Simulation summary

Crystal; Space group; Theory; Calculated least direct gap [eV]; Calculated band gap with spin-orbit coupling [eV]
C15H10BrClO3; #2; HSE06 hybrid DFT; 4.17; 4.13